Calculated properties

Formula  Space group  Case  Method  Remark  Result
LaTa3O9  Pnma  neutral O vacancy, site 8d at 0.03 0.03 0.16, O-rich  r2SCAN  -  energy of formation 5.1 eV
ErRhSn  P-62m  (11-20) surface, ending in Er over 3 Rh  r2SCAN  -  workfunction 3.6 eV
orthorhombic Li4GeO4 (lithium orthogermanate)  Cmcm  substitutional Fe impurity at the Li site, 8g site at (0.15, 0.27, 0.25), under growth conditions most favorable to the defect  r2SCAN with HSE06 band edges  -  E_form at the VBM (q = +3) -3.17 eV; E_form at the VBM (q = +2) -4.03 eV; E_form at the VBM (q = +1) -2.12 eV; E_form at the VBM (q = 0) 2.37 eV; E_form at the VBM (q = -1) 7.99 eV; E_form at the VBM (q = -2) 13.93 eV
KDy(CO3)2  C2/c  (110) surface, ending in O over K, from the bulk band edges  HSE06  4f levels left out  ionization potential (IP) 8.0 eV